Simulation summary

At the phonons alone in r²SCAN, at 300 K level, orthorhombic palladium boride Pd2B in #60 (spin-orbit: if heavy) shows a phonon contribution to the electrical resistivity at 300 K at the r2SCAN level, with any spin-orbit coupling (SOC) correction included of 14.56 micro-ohm cm and an electron MFP at 300 K (r²SCAN, incl. SOC correction if any) of 10.2 nm. At the r²SCAN+U level, monoclinic sodium magnesium chromium oxide Na2MgCrO4 in #7 shows a rigidity modulus of 28 GPa and a Young's modulus of 74 GPa. According to r²SCAN, Se2S in P21/c has a D_calc of 3.60 g/cm^3, a decomposition energy ΔEd (compound minus competing phases) of 42 meV per atom and a cohesive energy Ec of 2.63 eV atom⁻¹. According to r²SCAN, monoclinic gadolinium tantalum oxide GdTaO3 in #4 has an enthalpy of formation of -3.23 eV atom⁻¹. At the r²SCAN+rVV10 level, the (001) surface plane of orthorhombic KNaGa2BiSb7 in #31 shows a surface energy per unit area of 0.49 J m⁻². According to HSE, cubic zirconium oxysulfide has an enthalpy of formation of -2.70 eV atom⁻¹. At the Boltzmann equation in r²SCAN+U level, hexagonal magnesium tungsten oxide Mg2W3O8 in #186 (temperature: 300, grain: 50) shows an average lattice thermal conductivity at 300 K from the Boltzmann transport equation with r2SCAN+U of 19.49 W/m-K, a smallest principal value of the lattice thermal conductivity tensor at 300 K from the Boltzmann transport equation with r²SCAN+U of 11.53 W/m-K, a ratio of maximum to minimum directional lattice thermal conductivity at 300 K from the Boltzmann transport equation with r2SCAN+U of 2.03, an average frequency-normalised phonon broadening at 300 K from r2SCAN+U Boltzmann transport calculations of 0.80 %, a coherence fraction κC/κL at 300 K (r2SCAN+U, BTE) of 1.51 % and a κl,avg at T = 300 K and grain size d = 50 nm from r²SCAN+U of 6.6 W/m-K. At the HSE level, cubic beryllium indium sulfide BeIn2S4 in #227 shows a calculated band gap Eg of 2.25 eV. According to r²SCAN+rVV10, the (201) surface plane of monoclinic potassium magnesium bismuth selenide KMg2BiSe in #10 has a surface energy per unit area of 0.42 J m⁻². According to r²SCAN, tetragonal barium iron germanide BaFe2Ge2 in #139 has a magnetic moment of 0.00 μ_B/atom. According to derived from AMSET without the carriers' screening of phonons (r²SCAN's bands fitted to HSE06's, with spin-orbit coupling), and from the phonons' Boltzmann equation (r²SCAN+rVV10), orthorhombic Sc2TeSe2 in #71 has a peak dimensionless figure of merit for electron carriers at 300 K with the calculated phonon thermal conductivity κph of 0.05. At the HSE level, RaPrCuS3 in Pnma shows a frequency of the highest optical mode at Γ calculated with the HSE06 hybrid functional, neglecting LO–TO splitting of 304 cm^-1, an integrated molar absorption coefficient of the strongest IR line at the HSE06 level of 470 km/mol per formula unit, a volume-normalised total infrared band strength at the HSE06 level of 13.72 km/mol per Å³, a relative contribution of the most intense peak to the total infrared intensity at the HSE06 level of 21 % and a frequency ω of the mode with the highest IR intensity at the HSE06 level of 154 cm^-1.